DFT results

polar orthorhombic (Pca21) ZrO2 with Sc on 6.25% of the cation sites and compensating vacancies on 1.56% of the O sites, (111)-oriented film at +1% biaxial strain, single Zr30Sc2O63 special quasirandom structure by r2SCAN+rVV10 → Sc effective coordination number 6.1, average bond length of Sc 2.142 angstrom, Zr effective coordination number 6.6, average bond length of Zr 2.147 angstrom, O effective coordination number 3.4, average bond length of O 2.147 angstrom
gas-phase dissociation InH3(NHMe2) → InH3 + HNMe2 by B2GP-PLYP-D3(BJ)//ωB97X-D3(BJ) (remark: not checked against measurements) → bond cleavage energy at 0 K 0.94 eV
the gas-phase dissociative electron attachment e⁻ + SiH2(SH) → SiH2⁻ + SH by ωB97M-V//ωB97X-D3(BJ) (remark: not checked against measurements) → 0 K thermochemical limit for the reaction 1.77 eV
ring species CH2CH2CH2CH2CH2 adsorbed on TiSi(210) with Si as the outermost layer (b axis shortest, a axis longest) by rev-vdW-DF2 (remark: this method missed its lab check) → adsorption energy, with more negative values meaning stronger binding -0.54 eV, formation energy (reference species: CH4(g), H2(g)) 2.91 eV